DFT results

Task: estimate the r2SCAN result for Ru4Ta3O14 (P42/mnm).
Answer: density 8.36 g/cm^3, decomposition energy (negative if stable) 35 meV/atom, atomisation energy per atom 6.29 eV atom⁻¹ and Fermi-level density of states 0.43 per eV per atom

Q: What does HSE06, of the electrons alone, at long wavelengths give for GdLuGaAlO<sub>6</sub> (I4<sub>1</sub>/a, #88)?
A: The birefringence is 0.009 and the RI is 1.891.

Task: estimate the HSE06 result for MgBe<sub>4</sub>Se<sub>2</sub>S<sub>3</sub> (Imm2, #44) (remark: or more).
Answer: maximum effective mass of holes over all directions with the HSE06 hybrid functional 50 m₀

Task: estimate the r2SCAN result for Zr<sub>36</sub>Ni<sub>11</sub>BiN<sub>12</sub> (Pmm2, #25).
Answer: G 81 GPa and Young's modulus 209 GPa